First-principles data

Q: What does AM05 give for LaLuO3 [P3m1] (remark: doubtful: it includes the strain energy of another functional's geometry)?
A: The energy of formation is -3.47 eV/atom.

Task: estimate the PET-OMAD-S (machine-learned potential) result for VTiZr2N4 [R3m, rhombohedral].
Answer: volume 10.3 Å³/atom

Task: estimate the BEEF-vdW result for a free-standing 2D crystal of ReMoTaSe6 [Cm, monoclinic] (thickness 1 layer).
Answer: calculated band gap 0.91 eV

Task: estimate the DFT-HSE06 result for a film with its surfaces parallel to the (110) planes of In3Hf5 (thickness ≈ 11 Å, indexed as {100} in the underlying cubic cell, Mg substituted for the outermost In).
Answer: calculated band gap 0.00 eV

Q: What does r²SCAN+rVV10 give for CoCrTe2Br2 [P-1, triclinic]?
A: The largest spin moment on one atom is 3.284 μB.

Q: What does DFT-PBEsol give for GaCuY2 (110) [Fm-3m, cubic] (4.9-Å-thick slab)?
A: The surface energy is 1.18 J/m2.

Task: estimate the PBEsol+DMFT result for a neutral W vacancy (site 2 of 3) in NbW3Se7Te [P3m1] (48-atom cell).
Answer: largest lasting moment of a d shell in the paramagnet 0.250 μB and largest instantaneous moment of a d shell 1.711 μB

Task: estimate the DFT-r2SCAN result for Sc7MoN8 [Fmmm] (close pair).
Answer: shortest distance between the two Mo atoms 2.695 Å

Q: What does r²SCAN+D3(BJ) give for thortveitite (Sc2Si2O7) [C2/m, monoclinic]?
A: The calculated widest gap near the Fermi level is 4.949 eV and the calculated gap between filled and empty levels is 4.949 eV.

Task: estimate the DFT (LDA) result for a substitutional I impurity at the Te site (I_Te) in InZrTe [P4/nmm, tetragonal] (1/8 substitution) (remark: doubtful: it includes the strain energy of another functional's geometry).
Answer: substitution energy -0.29 eV

Task: estimate the optB86b-vdW result for a substitutional Br impurity at the O site (Br_O) in rutile GeO2 [P42/mnm, tetragonal] (1/16 substitution) (remark: doubtful: it includes the strain energy of another functional's geometry).
Answer: substitution energy 6.04 eV

Task: estimate the DFT-r2SCAN result for NbTiSr2B8 [Immm, orthorhombic].
Answer: density of states within about 0.4 eV of the Fermi level 0.297 states/eV per atom and energy of mixing from SrNbB4 and SrTiB4 in the P6/mmm structure -2.179 meV/atom

Q: What does DFT-PBEsol give for Bi substituting for Co in B20 CoSi [P213] (1 in 16)?
A: The calculated gap between filled and empty levels is 0.000 eV.

Task: estimate the DFT-r2SCAN result for Pd5Co [Cmmm, orthorhombic].
Answer: volume 14.5 Å³/atom

Task: estimate the HISS result for Fe2CsSe3 (110) [Cmcm, orthorhombic] (7.4-Å-thick slab).
Answer: net moment 1.00 μB/atom

Q: What does GAM give for a free-standing 2D crystal of Ge2O3?
A: The calculated widest gap near the Fermi level is 3.625 eV and the calculated gap between filled and empty levels is 3.625 eV.

Q: What does DFT-r2SCAN give for SnNaF2Cl (010) [P21/m, monoclinic] (9.9-Å-thick slab) (remark: doubtful: it includes the strain energy of another functional's geometry)?
A: The surface energy is 0.23 J/m2.

Task: estimate the WC result for Au13Cu2 [P-1] (remark: doubtful).
Answer: density of states within about 0.4 eV of the Fermi level 0.257 states/eV per atom

Task: estimate the AM05 result for a substitutional Ga impurity at the Al site (Ga_Al) (next to 9 Al and 3 Cr) in α-Al8Cr5 [R3m, rhombohedral] (1/16 substitution) (remark: doubtful: it includes the strain energy of another functional's geometry).
Answer: substitution energy 0.18 eV

Q: What does DFT-HSE06 give for a neutral Mg interstitial in MgY2Ni [P4/mmm] (32-atom cell, from the pure elements) (remark: doubtful: it includes the strain energy of another functional's geometry)?
A: The defect formation energy is 0.95 eV.

Q: What does DFT-PBEsol give for Sc6Se5 [C2/m, monoclinic]?
A: The energy of formation is -1.50 eV/atom.

Task: estimate the HISS result for Bi2RbBr7 (010) [P-1, triclinic] (9.1-Å-thick slab) (remark: doubtful: it includes the strain energy of another functional's geometry).
Answer: surface energy 0.03 J/m2

Q: What does DFT-PBEsol give for Al2In3AsSb4 [I-4m2, tetragonal]?
A: The bulk modulus is 49 GPa.

Task: estimate the rev-vdW-DF2 result for Cu4RuY5 [P4/mmm, tetragonal] (remark: doubtful: it includes the strain energy of another functional's geometry).
Answer: energy of formation -0.32 eV/atom

Task: estimate the DFT-r2SCAN result for a substitutional B impurity at the N site (B_N) in pyrite-type GeN2 (1/16 substitution).
Answer: substitution energy 1.88 eV

Task: estimate the DFT-HSE06 result for neutral F at an interstitial site (F_i) in HPbOI [C2/m, monoclinic] (32-site supercell) (remark: doubtful: the cell, or its vacuum, may be too small for this result).
Answer: calculated widest gap near the Fermi level 1.637 eV

Q: What does HSEsol give for V3TiC2P2 (11-20) [P3m1, trigonal] (6.1-Å-thick slab)?
A: The density of states within about 0.2 eV of the Fermi level is 0.351 states/eV per atom.

Q: What does DFT-HSE06 give for a neutral Fe vacancy in elpasolite-type K2LiFeF6 [Fm-3m] (40-atom cell, from the pure elements) (remark: doubtful: it includes the strain energy of another functional's geometry)?
A: The defect formation energy is 14.66 eV.

Q: What does SOGGA give for a free-standing 2D crystal of TiHfSSe3 [C2/m, monoclinic] (thickness 1 layer)?
A: The work function is 5.37 eV.

Q: What does DFT-HSE06 give for Ge3SeTe2 (11-20) [P3m1, trigonal] (4.1-Å-thick slab)?
A: The ionization energy is 5.23 eV.

Q: What does HSEsol+SOC give for Y2CaSe4 (110) [Imma, orthorhombic] (5.8-Å-thick slab)?
A: The ionization energy is 5.93 eV.

Task: estimate the optPBE-vdW result for a free-standing 2D crystal of C3NH5Br [P-1, triclinic] (thickness 1 layer).
Answer: calculated smallest direct gap 3.732 eV